First-principles data

DFT-PBE gives hexagonal LaAl2C in No. 180 a formation enthalpy of -0.02 eV atom⁻¹.

r2SCAN+rVV10 gives Ba3HfNb2O9 in P4/mmm (remark: doubtful: it includes the strain energy of another functional's geometry) a formation enthalpy of -3.37 eV atom⁻¹.

PBE+SOC gives tetragonal K2PbSnCl6 in No. 123 (remark: doubtful: it includes the strain energy of another functional's geometry) a formation enthalpy of -1.49 eV atom⁻¹.

rev-vdW-DF2 gives monoclinic VNbSe4 in No. 14 (spins ferromagnetic) (remark: doubtful: it includes the strain energy of another functional's geometry) a formation enthalpy of -0.64 eV atom⁻¹.